DFT results

Zr3Ta3Al2C4 in No. 156 / HISS / electronic DOS in a window of about ±0.4 eV centered on the Fermi energy 0.264 states/eV per atom